First-principles data

PBEsol run on V10Mn in C2/m finished: density of states within about 0.4 eV of the Fermi energy = 1.391 states/eV per atom
PBEsol run on Ga2AlNP2 in P3m1, In_Al (next to 1 N), 16.7% In finished: calculated ε(lowest unoccupied) − ε(highest occupied) = 0.000 eV
r²SCAN+rVV10 run on (100)-oriented TaNi4Ga surface in C2/m, 8.5 Å film finished: density of states within about 0.2 eV of the Fermi energy = 0.615 states/eV per atom
HISS run on CuV2O6 in P-1 finished: calculated band gap = 4.09 eV
OFR2 run on Au2In2SnSb in P-4m2 finished: density of states within about 0.4 eV of the Fermi energy = 0.408 states/eV per atom
r2SCAN run on (010)-oriented NbWPd2Si2 surface in P2_1/m, 3.7 Å film finished: density of states within about 0.2 eV of the Fermi energy = 0.600 states/eV per atom
r2SCAN run on Au2SnBi in P-6m2 finished: density of states within about 0.4 eV of the Fermi energy = 0.404 states/eV per atom
r²SCAN+rVV10 run on Si in C2/m, (100) surface, 12.0 Å film, hydrogen-capped finished: ionization energy = 4.83 eV
HSE06 run on Zn3S2Se in P6_3mc, Cd_Zn (next to 3 S and 1 Se), 1 in 24 finished: calculated largest gap near EF = 2.666 eV, calculated ε(lowest unoccupied) − ε(highest occupied) = 2.666 eV
HSEsol run on (11-20)-oriented CsClF6 surface in R-3, 11.8 Å film finished: ionization energy = 8.70 eV
r²SCAN+rVV10 run on Sc2CF2 in P-3m1, ultrathin sheet, 4 layers finished: ionization energy = 5.16 eV
r²SCAN+rVV10 run on NaCrF6 in Fm-3m, Sr_Na, 1 in 4 (remark: doubtful: the run may have ended in a false, metastable or unconverged electronic or spin state) finished: density of states within about 0.4 eV of the Fermi energy = 0.395 states/eV per atom
r2SCAN run on (110)-oriented TiTa2Ru4Al surface in P4/mmm, 4.4 Å film finished: specific surface energy = 2.45 J m-2
HISS+SOC run on (110)-oriented LiZrRhPb surface in F-43m, 13.7 Å film finished: calculated Eg (direct) = 0.293 eV
PET-OMat-S (machine-learned potential) run on CaLa2Cu3 in P4/mmm finished: lowest Γ-point phonon frequency excluding acoustic modes (imaginary reported as negative) = 43.58 cm^-1
SevenNet-0 (machine-learned potential) run on Mo3Rh in Pm-3n finished: longitudinal wave velocity of the polycrystalline aggregate = 5.992 km s⁻¹, transverse elastic wave velocity in the polycrystal = 2.615 km s⁻¹, θD^el = 352.5 K
MACE-MPA-0 (machine-learned potential) run on (101)-oriented BaRuP surface in P4/nmm, 7.4 Å film finished: specific surface energy = 0.70 J m-2
PBEsol run on (11-20)-oriented Ca2Cu2PAs surface in P-6m2, 4.1 Å film finished: specific surface energy = 1.13 J m-2
r2SCAN run on Ni6InPdSn3Sb in Pmm2 finished: transverse elastic wave velocity in the polycrystal = 2.067 km s⁻¹, θD^el = 272.3 K
PBEsol run on (001)-oriented ullmannite-type IrBiTe surface, 16.3 Å film finished: ionization energy = 4.70 eV
r²SCAN+SOC run on (10-10)-oriented Mg3Y3Zn2Al surface in P-62m, 6.6 Å film (remark: doubtful: it includes the strain energy of another functional's geometry) finished: specific surface energy = 1.31 J m-2
PBEsol run on (010)-oriented Na3ErCl6 surface in P2_1/c, 3.6 Å film finished: net magnetization = 0.30 μB per atom
BEEF-vdW run on Ca3Al3Si2TaO14 in P321, Ge substituting for Al, 1 in 9 (remark: doubtful: the cell isn't fully relaxed) finished: energy of substitution = 5.54 eV
PET-MAD-S 1.6 (machine-learned potential) run on Cd2ZnSe3 in Imm2, Au substituting for Cd, 1 in 10 finished: energy of substitution = 2.19 eV
LDA run on CaAg2GeSi in I4mm, (100) surface, 6.4 Å film finished: work function Φ = 4.28 eV
r²SCAN+D3(BJ)-ATM run on 2H-NbSe2, I_Se, 1 in 16 (remark: doubtful: the cells may differ in a second way, such as a distortion that only some of them made, so their differences needn't come from the stated change) finished: density of states within about 0.4 eV of the Fermi energy = 0.564 states/eV per atom
r2SCAN run on (010)-oriented Pd8AuIn2 surface in Immm, 10.6 Å film finished: mean NN distance = 2.677 Å, film thickness (nucleus to nucleus) = 9.626 Å, minimum nearest-neighbour distance = 2.587 Å
PBEsol run on stannite Cu2HgGeS4, Se_Cu, 1 in 8 (remark: doubtful) finished: energy of substitution = 2.30 eV
LDA run on MnGeCl4 in C2/m finished: cell volume per atom = 22.0 Å3/atom
r2SCAN run on V2WMoSi8 in P2/m, Bi_Si (next to 1 Mo, 5 Si, 2 V and 2 W), 1 in 16 finished: lattice parameter a = 6.402 Å, b lattice parameter = 3.218 Å, cell length c = 8.523 Å, average distance from the impurity site to the 10 nearest atoms = 2.745 Å, ΔV_atom/V_atom = 4.331 %
PBEsol run on Pd3NiSi4 in Pm, Ga_Si (site 2 of 4), 1 in 16 finished: density of states within about 0.4 eV of the Fermi energy = 0.278 states/eV per atom
r2SCAN run on VAl2B2O7 in R32, W_V, 1 in 4 finished: lattice parameter a = 4.655 Å, cell length c = 23.05 Å, average distance from the impurity site to the 6 nearest atoms = 2.224 Å, ΔV_atom/V_atom = 0.275 %